* dehydrated a-SiO2 (strained, exposed Si sites, 1.4 free OH nm⁻²), C atom (in C11H13Hf; bonded to 3 H and Hf) of reacted HfCp2Me2 (split into C11H13Hf (on O) and CH3 (on Si)), surface coverage 0.69 nm⁻²: r2SCAN ΔSCF on r2SCAN+rVV10 geometries (remark: its lab check passed, but had no case like this; one small patch, and a learned potential made the glass; the surface is metastable, as it has a lower form; other products may be lower) core-level C 1s binding energy (from the vacuum level of the adsorbate-free surface, calibrated to one measured line) 288.56 eV
* W native oxide, modeled as a-WO3 with 4.1 OH/nm², reaction Ru(C6H6)(chd) → C12H13Ru* + H* (by C-H scission; Ru(C6H6)(chd) = (benzene)(1,3-cyclohexadiene)ruthenium), 10 Pa gas pressure, 1.46 nm² cell: transition-state theory on HSE06-D3(BJ)//r2SCAN+rVV10 (remark: r2SCAN+rVV10 missed its lab check on sticking probabilities; a lower path may exist; one patch of a glass that a learned potential made; with estimated vibrations) log10 of the rate constant of the reaction from the adsorbed state in s⁻¹ (250 °C) -0.6
* amorphous InGaZnO4, O atom (of a hydroxyl; neighbours Zn at 2.07 Å (which has 5 O), Zn at 2.09 Å (5 O), In at 2.26 Å (7 O); H at 0.988 Å; 0.99 Å from the defect) at interstitial H (charge +1; as a hydroxyl; nearest metals Zn at 2.2 Å, Zn at 2.4 Å, Zn at 2.7 Å, In at 2.7 Å and In at 2.9 Å): r²SCAN (remark: such values missed their lab check; a learned potential made the glass) quadrupole coupling C_Q of ¹⁷O -5.10 MHz, field-gradient asymmetry η 0.35
* single O_Sc defect 2.6 Å beneath the Sc-terminated ScSi(010) surface, axes c < a < b, O relaxes off the site: BEEF-vdW on rescaled rev-vdW-DF2 geometries (remark: the same calculation in rev-vdW-DF2 missed its lab check on pure metals) substitution energy (O taken from gaseous H2O minus H2, Sc returned to solid Sc) 2.18 eV, segregation energy (from the like site 4.8 Å deep, negative if this site is favored) -0.18 eV
* bare monoclinic HfO2(-111), C atom (bonded to 3 H and C; one of 2 alike) of intact adsorbed ZnEt2, coverage 0.76 per nm²: HSE06 ΔSCF on r2SCAN+rVV10 geometries (remark: its lab check passed, but had no case like this) core-level C 1s binding energy (from the vacuum level of the adsorbate-free surface, calibrated to one measured line) 289.81 eV
* clean Mo(110) surface, reaction HexSH → C6H13S* + H* (by S-H scission; HexSH = hexanethiol), simulation cell cross-section 1.12 nm²: RPBE//r2SCAN+rVV10 (remark: not checked against measurements) reaction energy (from the separated reactants to the adsorbed products) -2.13 eV
* clean W(110) surface, reaction [C7H7N]H* + HfCl4 → [C7H7N]HfCl3* + HCl at a full inhibitor layer of p-toluidine (bound by toluidine → C7H8N* + ½ H2; 2.0 per nm²), 10 Pa gas pressure, 1.48 nm² cell: transition-state theory on r2SCAN+rVV10 (remark: not checked against measurements; with estimated vibrations) log10 of the net rate per site in s⁻¹, ignoring competing reactions (150 °C) -9.1, log10 of the net rate per site in s⁻¹, ignoring competing reactions (250 °C) -6.2, log10 of the net rate per site in s⁻¹, ignoring competing reactions (350 °C) -5.4
* β-Si3N4(0001) with a mixed termination of 6.0 NH2 nm⁻² and 6.0 NH nm⁻², etch step (*N)2HfF2 + H2O(g) → (*N)HfF2(OH) + *NH (H2O breaking the Hf-N back bond; once the site has reacted with 1 HF; Hf in place of the reacting Si atom; the site also has a dative bond to *NH; the site also has a dative bond to *NH2), supercell cross-section 1.50 nm²: r2SCAN+rVV10 zero-point correction to the activation barrier (from the adsorbed state) -0.09 eV, zero-point correction to the transition-state energy (relative to the separated reactants) 0.00 eV, zero-point correction to the adsorption energy before reaction 0.09 eV, zero-point correction to the reaction energy (from the separated reactants to the product) 0.10 eV
* bare Ru(0001), reaction Ru(tmm)(CO)3 → Ru(tmm)(CO)2* + CO* (Ru(tmm)(CO)3 = tricarbonyl(trimethylenemethane)ruthenium) at a full inhibitor layer of methanethiol (bound by MeSH → CH3S* + ½ H2; 6.3 per nm²), less one molecule per cell,, 1.57 nm² cell: optB88-vdW//r2SCAN+rVV10 (remark: not checked against measurements; a spectator ligand has slipped on or left its metal; the inhibitors move aside, over an unknown barrier) reaction energy (from the separated reactants to the adsorbed products) -1.22 eV
* mixed Cl/F-terminated Si(100)-(2×1), made from the one-Cl-per-dimer-atom surface by replacing 1.7 Cl per nm² with F, reaction Cl(surface) + 1/2 F2(g) → F(surface) + 1/2 Cl2(g), 1.18 nm^2 surface supercell: RPBE//r2SCAN+rVV10 (remark: r2SCAN+rVV10 missed its lab check on metals) mean reaction energy (from zero up to this coverage) -2.07 eV
* Al2O3(0001) (α phase, clean surface), surface Al atom (bonded to 3 O, and to Cl of the adsorbate; 0.5 Å above the adsorbate-free surface's top heavy atom) beside reacted SnCl4 (split into Cl3Sn (on Al and O) and Cl (on Al)), surface coverage 0.73 nm⁻²: HSE06 ΔSCF on r2SCAN+rVV10 geometries (remark: its lab check passed, but had no case like this; other products may be lower) core-level Al 2p3/2 binding-energy shift (relative to the substrate's own line) -0.75 eV
* amorphous TiO2 surface bearing 4.1 OH groups per nm², tricarbonyl(cycloheptatriene)molybdenum adsorbed, 10 Pa gas pressure, 1.46 nm² cell: transition-state theory on optB88-vdW//r2SCAN+rVV10 (remark: not checked against measurements; one patch of a glass that a learned potential made) log10 of the equilibrium fractional coverage by the intact molecule, ignoring reactions (250 °C) -3.9
* monoclinic ZrO2 (space group P21/c), F_O–V_O pair, charge -1, on the O site with 4 Zr at 2.15 to 2.27 Å and the O site with 3 Zr at 2.05 to 2.16 Å, atom: F with 3 Zr at 2.13 to 2.28 Å and 3 O at 2.54 to 2.71 Å, part of the defect: r2SCAN ΔSCF (remark: such values missed their lab check, which had only other elements) core-level F 1s binding-energy shift (relative to F on O's site at charge +1) -0.65 eV, initial-state part of the F 1s shift (relative to F on O's site at charge +1) -0.51 eV, final-state (screening) part of the F 1s shift (relative to F on O's site at charge +1) -0.14 eV
* zinc-blende SiGe, point defect H_i, an ordered alloy, charge 0, spin 1/2, about C3v symmetry, nucleus: Si with 4 Ge at 2.40 to 2.42 Å, 2.41 Å from the atom with the most spin, mean of 3 alike: DD-PBE0 on HSE06 geometries (remark: this charge is never the stable one; probably depends on the cell's size; sensitive to the k-mesh) net spin on the atom (in its Voronoi cell) 0.018 electrons
* cubic Cu (space group Fm-3m), atomic Cl_ads on the (111) face, unreconstructed vicinal (332), close-packed B-type steps (triangular microfacet), terrace width 11.7 Å, one Cl per 7.6 Å of step length, Cl at a step site bound to 2 step-edge Cu: PBEsol height above the unrelaxed step edge 1.64 Å, offset from the unrelaxed step edge towards the lower terrace 0.63 Å, shortest Cl-Cu distance 2.22 Å
* amorphous phase of In-Ga-Zn-O with 2:1:2 cation stoichiometry, O atom (bonded to 3 In and 1 Zn; 2.74 Å from the defect) at an O vacancy (charge 0; the missing O was bonded to 2 In and 2 Zn; nearest metals Zn at 1.6 Å, Zn at 1.7 Å, In at 1.9 Å, In at 2.6 Å and Ga at 3.4 Å): r²SCAN (remark: not checked against measurements; a learned potential made the glass; with the core hole its sign may differ) initial-state O 1s binding-energy shift (relative to its element's mean in the defect-free film) 0.38 eV, initial-state O 1s binding-energy shift (relative to the same atom without the defect) 0.18 eV